DFT results

| Crystal | System | Functional | Remark | Smallest bond length d(Al–Al) [Å] | Longest Al–Al bond [Å] | Al–N bond length to the adsorbate [Å] |
|---|---|---|---|---|---|---|
| bare (111)-oriented aluminum surface | surface Al atom (bonded to 6 Al, and to N of the adsorbate; 1.3 Å below the adsorbate-free surface's top heavy atom; one of 2 alike) beside reacted NF3 (split into N (on Al) and 3 × F (on Al)), coverage 0.91 per nm² | r2SCAN+rVV10 | other products may be lower | 2.81 | 2.97 | 1.96 |